Task: estimate the PBEsol+U+D3(BJ) result for the rubidium copper gold oxide Rb₄Cu₃AuO₈ (Cm, No. 8) (remark: doubtful: it includes the strain energy of another functional's geometry).
Answer: ΔH_mix relative to RbCuO₂ (Cmcm) and RbAuO₂ (Cmcm) 5.422 meV atom⁻¹

Task: estimate the PBEsol result for the rubidium copper gold oxide Rb₄CuAu₃O₈ (Cm, No. 8) (remark: doubtful: it relaxed to a cell whose proportions differ from the given one's by over 8%).
Answer: ΔH_mix relative to RbCuO₂ (Cmcm) and RbAuO₂ (Cmcm) 4.760 meV atom⁻¹ and hole conductivity effective mass (directional harmonic mean) 2.105 m0